Calculated properties

GGA-PBEsol gives a (0001) slab of rhombohedral Co2Ir2Ru (R-3m, #166) (10.5 Å film) a DOS near EF (about ±0.2 eV) of 1.547 states/eV per atom, a spin polarization near the Fermi level of -7.31 % and a largest atomic spin magnetic moment of 1.254 Bohr magnetons.

Experiment gives undoped Al2S3 (wurtzite) a band gap of 4.1 eV (298 K). GGA-PBEsol predicts that a neutral Al vacancy in Al2S3 (I41md) (40-atom cell) (remark: doubtful) has a calculated maximum gap around the Fermi energy of 1.618 eV.

MS2 gives monoclinic InAlGa6As7Sb (Cm, #8) (remark: doubtful: it includes the strain energy of another functional's geometry) an E_f of -0.31 eV/atom.

GGA-PBEsol predicts that a (0001) slab of rhombohedral Sn4Ni3 (R-3m, #166) (8.7 Å film) has a DOS near EF (about ±0.2 eV) of 0.598 states/eV per atom.

mBEEF gives the (100) surface of CsCuSe (Cmcm) (8.2 Å film) (remark: doubtful: it includes the strain energy of another functional's geometry) a surface formation energy of 0.32 J m-2.

GGA-PBEsol predicts that monoclinic ZnHg2Cd2S5 (Cm, #8) has an E_f of -0.49 eV/atom.

r²SCAN predicts that a substitutional Pd impurity at the Cd site (Pd_Cd) in orthorhombic Cd2GeAs4 (Pnma, #62) (1 in 8) has an energy of substitution of 0.45 eV.

HSE gives Na substituting for In in rock-salt InSe (Fm-3m) (1 in 16) a DOS near EF (about ±0.4 eV) of 0.364 states/eV per atom.

rMS-RPBEl predicts that rhombohedral AlRu4Hf3 (R-3m, #166) has a DOS near EF (about ±0.4 eV) of 0.392 states/eV per atom.

r2SCAN+rVV10 gives a (0 1 0) slab of orthorhombic Ga5P2AsSb2 (Imm2, #44) (8.1 Å film) an EA of 4.06 eV.

r²SCAN gives Ba2CoB2O6 (C2/m) (remark: not the ground state) an atomic volume of 12.5 Å^3/atom.

HSE gives neutral antisite Se on the P sublattice (Se_P) in cubic Zn4P6N12Se (I-43m, #217) (46-atom cell) an average outward displacement of the defect's nearest neighbors of 0.214 Å and a maximum host-atom displacement of 0.222 Å.